DFT results

When the Ca-Ca pair (Ca_Al–Ca_Al) in wurtzite AlN (P6_3mc, no. 186) (charge -1, spin 1/2, about Cs symmetry, nucleus: N with 2 Al at 1.84 Å and 2 Ca at 2.21 to 2.27 Å, with the most spin) is calculated with DFT-HSE06, the ¹⁴N principal hyperfine coupling constant (smallest in magnitude) is -18.4 MHz, the ¹⁴N principal hyperfine coupling constant (middle by magnitude) is -19.1 MHz, the largest-magnitude principal value of the ¹⁴N hyperfine tensor is 89.3 MHz and the core-polarization contribution to the ¹⁴N isotropic hyperfine coupling constant is -35.8 MHz.

We ran harmonic transition-state theory on optB88-vdW//rev-vdW-DF2 on the reaction Al(N(CH3)2)2(Me-amd)* → Al(N(CH3)2)2* + Me-amd* on Al/Cu-terminated η2-CuAl(001) (axes b < c < a) (Me-amd: N,N'-dimethylacetamidinate) (remark: the same calculation in rev-vdW-DF2 missed its lab check on barriers; the barrier may be too low, as DFT didn't follow the whole path) and found that its log10 of the forward rate constant in s⁻¹ at 200 °C is 5.6, its log10 of the forward rate constant in s⁻¹ at 300 °C is 7.1, its log10 of the forward rate constant in s⁻¹ at 400 °C is 8.2, its log₁₀(k_−1/s⁻¹), reverse step, per site with θ = 1 for each reacting adsorbate, T = 300 °C is 1.0 and its log10 γ at 300 °C, γ = reaction probability per gas-surface collision is 0.0.

When the gas-phase dissociative ionization e⁻ + NbF5(NMe3) → NbF5⁺ + NMe3 + 2 e⁻ is calculated with B2GP-PLYP-D3(BJ)//ωB97X-D3(BJ) (remark: not checked against measurements), the thermochemical onset at 0 K is 14.63 eV.

When vacancy-assisted Ru migration in ScAl (Pm-3m, no. 221) (Al sublattice, paired with V_Al, rich limits at the elemental references or the onset of spontaneous vacancy formation, other compounds not considered) is calculated with PBEsol on r²SCAN geometries (remark: the same calculation in r2SCAN missed its lab check; the whole cell distorts, so it may depend on the cell's size; an upper bound; diffusion in real samples may be far faster), the activation energy of diffusion with equilibrium vacancies, Sc-rich is 3.19 eV and the activation energy of diffusion with equilibrium vacancies, Al-rich is 4.12 eV.

When the reactant complex of the gas-phase ligand exchange Cu(iPr-amd) + SiH2Cl2 → CuH + SiHCl2N(C(CH3)(NCH(CH3)2))(CH(CH3)2) (singlet; iPr-amd: N,N'-diisopropylacetamidinate) is calculated with ωB97M-V//ωB97X-D3(BJ) (remark: not checked against measurements), the H − H(separated reactants) at 298 K is -87.3 kJ/mol.

We ran DFT-r2SCAN on lanthanum-doped HfO2, antipolar orthorhombic phase (Pbca), 6.25% of cation sites doped, 1.56% of oxygen sites vacant as compensation (coherent with the (111) plane of the polar phase at +2% biaxial strain, in its own most stable orientation, one SQS supercell (Hf30La2O63)) (remark: not checked against measurements) and found that its short lattice constant of the pseudocubic cell is 5.106 Å, its b_pc (a_pc ≤ b_pc ≤ c_pc) is 5.128 Å and its max(a_pc, b_pc, c_pc) is 5.300 Å.

We ran ωB97M-V/C-PCM//B3LYP-D4 on HF–HCl mixed-etchant cleavage of the Si-O bond of Si(OH)2F-OH in aqueous solution (associative mechanism, 3 additional explicit waters, preformed etchant complex at 1 mol/L) (remark: this method missed its lab check; in ωB97M-V/SMD it lies below a neighboring minimum, so is no barrier from that side) and found that its ΔG‡(TS2, H transfer) measured from the separated reactants at 25 °C is 26.3 kJ/mol.

When SiClI2(ads) on the mixed Ni–Si termination of NiSi(010) (unit cell edges b < a < c) is calculated with rev-vdW-DF2 (remark: this method missed its lab check), the energy of formation from HCl(g), SiH4(g), HI(g) and H2(g) is -3.74 eV.

We ran HISS + transition-state theory with r²SCAN prefactors on H interstitial in 1:2:1 (In:Ga:Zn) amorphous In-Ga-Zn oxide (site average) (remark: a learned potential made the glass; not checked against measurements; in r2SCAN it would probably ionise first at some sites) and found that its common logarithm of the jump frequency in s⁻¹ for the lowest-barrier H migration step among metal cations, charge state -1, at 100 °C is 0.6.

We ran DFT-PBEsol on polar orthorhombic (Pca21) HfO2 with Sc on 6.25% of the cation sites and P on 6.25% of the cation sites (stress-free, one quasi-random Hf28Sc2P2O64 cell, uniform polarization reversal with oxygen crossing the cation planes, through Pbcm) (remark: the same calculation in r2SCAN+rVV10 missed its lab check; real films switch at far lower fields) and found that its intrinsic coercive field for forward switching, from the steepest slope of the energy path is 29.4 MV/cm and its intrinsic switching field from the maximum slope of the energy path, backward is 41.3 MV/cm.

When I bound to the Si vacancy in TiSi2 (Fddd, no. 70) (I coordinated by 5 Ti and 9 Si) is calculated with DFT-r2SCAN, the net Bader charge of iodine is -0.70 e and the Bader atomic volume of iodine is 21.8 Å3.

We ran LC-ωPBE-D3(BJ)/SMD//B3LYP-D4 on the oxidative attack of H2O2 on the Ga–P bond of the Ga(OH)2(H2O)–PH2 cluster model of GaP in water (3 additional explicit water molecules, 1 M etchant, stepwise oxidation) (remark: this method missed its lab check; the metal has fewer neighbors than in many solids, so may react far more easily than its film; the metal may hold too few waters; ωB97M-V's barriers on metals are below measured ones) and found that its ΔG‡ at 25 °C (maximum rise in G from the reactants or any prior minimum) is 120.8 kJ/mol and its log10(k_Eyring/s⁻¹) per bond at 25 °C with 1 mol/L etchant is -8.4.

We ran r²SCAN on r²SCAN+rVV10 geometries on an Al atom (in AlCl2; bonded to 2 Cl, and to 2 O of the surface) of reacted AlCl3 (split into AlCl2 (on O) and CH3Cl (with CH3 from the slab, with no bond to the surface)) on (101) surface of α-cristobalite SiO2 with OCH3 at a coverage of 4.9 nm⁻² (θ = 0.61 nm⁻²) (remark: other products may be lower) and found that its net Bader charge of the aluminum atom in the ground state is 2.45 e, its q_Bader(Al) with the core hole (hole charge included) is 2.77 e and its Bader electrons gained by the adsorbate upon core-hole creation (overestimates the charge transfer) is 0.27.

When the reaction Mo(HBr)(NH)Br3* → Mo(NH)Br3* + HBr* on Mo/N-terminated β-Mo2N(001) is calculated with rev-vdW-DF2 (remark: this method missed its lab check), the reaction barrier measured from the adsorbed reactant is 0.84 eV.

When the Mg-Mg pair (Mg_Al–Mg_Al) in theta-Al2O3 (minimum-energy configuration at every charge state) is calculated with HSEsol (remark: the supercell may bias an open shell's anisotropy; not checked against measurements), the lowest eigenvalue of the elastic dipole tensor in charge state 0 (positive for lattice expansion) is 10.9 eV, the P_2 (q = 0), elastic dipole tensor eigenvalue with P_1 ≤ P_2 ≤ P_3 (positive for expansion) is 15.1 eV and the largest principal value of the elastic dipole tensor in charge state 0 (positive for lattice expansion) is 20.0 eV.

We ran scalar-relativistic PBE0 on a neutral La atom interacting with a neutral Re atom in vacuum (most stable electronic state found, E = 0 for the dissociated atoms) (remark: not checked against measurements; lacks spin-orbit coupling, which matters here) and found that its E_int at R = 1.8 Å is 1.874 eV, its E_int at R = 2 Å is -2.232 eV and its E_int at R = 2.2 Å is -3.383 eV.